First-principles data

When SiS2 (C2221) is calculated with HSE06 (remark: doubtful), the harmonic average of the effective mass of holes over crystal directions is 1.343 m_e.
When In₃GaAl₂N₆ (No. 8) is calculated with PBEsol, the electron effective mass is 0.12 m_e.